First-principles data

RbAg3ZrSe4 (P-43m) by r²SCAN+rVV10 shifted to the HSE06 gap → refractive index at long wavelengths 2.27, electronic permittivity 5.14, refractive index at 589 nm 2.42, onset of direct absorption at 1 per μm 2.86 eV, computed onset above band gap 0.75 eV, onset of direct absorption at 10 per μm 3.71 eV
Ca2MnSnCl8 (P2/m) by r²SCAN+U+rVV10 shifted to the HSE06 gap → refractive index at long wavelengths 1.85, electronic permittivity 3.43, refractive index at 589 nm 1.90, birefringence at long wavelengths 0.067, birefringence at 589 nm 0.074, Abbe number 24
KSrIrH6 (F-43m) by r²SCAN shifted to the HSE06 gap → refractive index at long wavelengths 1.87, electronic permittivity 3.48, refractive index at 589 nm 1.90, Abbe number 32, onset of direct absorption at 1 per μm 4.88 eV, computed onset above band gap 0.30 eV
lead hafnium chloride (PbHfCl6) (P-31c) by r²SCAN+rVV10 shifted to the HSE06 gap → refractive index at long wavelengths 1.90, electronic permittivity 3.61, refractive index at 589 nm 1.95, birefringence at long wavelengths 0.083, birefringence at 589 nm 0.098, Abbe number 24
barium silver rhodium fluoride (BaAgRhF6) (P312) by r²SCAN shifted to the HSE06 gap → refractive index at long wavelengths 1.58, electronic permittivity 2.49, refractive index at 589 nm 1.60, birefringence at long wavelengths 0.022, birefringence at 589 nm 0.026, Abbe number 48
calcium bismuth selenide (Ca2Bi2Se5) (P-3m1) by r²SCAN+rVV10 shifted to the HSE06 gap → refractive index at long wavelengths 3.10, electronic permittivity 9.60, refractive index at 589 nm 3.73, birefringence at long wavelengths 0.152, birefringence at 589 nm 0.388, onset of direct absorption at 1 per μm 1.93 eV
C12H8Cl2N2O2Os (Pc) by r²SCAN+rVV10 shifted to the HSE06 gap → refractive index at long wavelengths 1.90, electronic permittivity 3.62, refractive index at 589 nm 1.98, birefringence at long wavelengths 0.200, birefringence at 589 nm 0.239, Abbe number 13
rubidium potassium magnesium germanide (RbK3Mg2Ge2) (Pm) by r²SCAN shifted to the HSE06 gap → refractive index at long wavelengths 3.32, electronic permittivity 11.0, refractive index at 589 nm 3.64, birefringence at long wavelengths 0.557, birefringence at 589 nm 1.490, onset of direct absorption at 1 per μm 0.73 eV
niobium molybdenum sulfide (NbMoS4) (Cmm2) by r²SCAN+rVV10 shifted to the HSE06 gap → refractive index at long wavelengths 5.11, electronic permittivity 26.1, refractive index at 589 nm 3.04, birefringence at long wavelengths 1.679, birefringence at 589 nm 0.976, onset of direct absorption at 1 per μm 0.75 eV
silver plutonium bromide (Ag3PuBr7) (Cm) by r²SCAN+rVV10 shifted to the HSE06 gap → refractive index at long wavelengths 2.23, electronic permittivity 4.95, refractive index at 589 nm 2.13, birefringence at long wavelengths 0.248, birefringence at 589 nm 0.296, onset of direct absorption at 1 per μm 1.13 eV
K3Mn2Br2Cl5 (I4/mmm) by r²SCAN+U+rVV10 shifted to the HSE06 gap → refractive index at long wavelengths 1.72, electronic permittivity 2.96, refractive index at 589 nm 1.75, birefringence at long wavelengths 0.010, birefringence at 589 nm 0.011, Abbe number 37
CaBi2O(PO4)2 (Pnma) by r²SCAN shifted to the HSE06 gap with spin–orbit coupling → refractive index at long wavelengths 1.96, electronic permittivity 3.84, refractive index at 589 nm 2.02, birefringence at long wavelengths 0.103, birefringence at 589 nm 0.111, Abbe number 20
BiCuGe2O6 (C2/c) by r²SCAN shifted to the HSE06 gap → refractive index at long wavelengths 2.03, electronic permittivity 4.11, refractive index at 589 nm 2.11, birefringence at long wavelengths 0.091, birefringence at 589 nm 0.132, onset of direct absorption at 1 per μm 2.73 eV
strontium tin vanadium fluoride (SrSnVF6) (P-31c) by r²SCAN+U shifted to the HSE06 gap → refractive index at long wavelengths 1.66, electronic permittivity 2.76, refractive index at 589 nm 1.71, birefringence at long wavelengths 0.013, birefringence at 589 nm 0.014, onset of direct absorption at 1 per μm 2.57 eV
HgZnCoF6 (P-31c) by r²SCAN+U shifted to the HSE06 gap → refractive index at long wavelengths 1.63, electronic permittivity 2.65, refractive index at 589 nm 1.66, birefringence at long wavelengths 0.016, birefringence at 589 nm 0.018, onset of direct absorption at 1 per μm 3.70 eV
calcium cobalt nitride (CaCoN3) (C2/m) by r²SCAN shifted to the HSE06 gap → refractive index at long wavelengths 2.64, electronic permittivity 6.98, refractive index at 589 nm 3.01, birefringence at long wavelengths 1.507, birefringence at 589 nm 2.162, onset of direct absorption at 1 per μm 1.89 eV